First-principles data

cubic spinel zinc germanate (space group Fd$\bar{3}$m, cubic) / PBEsol+U / mean electronic dielectric constant ε$_{∞}$ 4.267 / long-wavelength index of refraction (isotropic average) 2.066 / birefringence Δn (n$_{e}$ − n$_{o}$) 0.000 [lab value: Zn2GeO4 (R-3): refractive index 1.769 (at 589 nm, middle principal value)]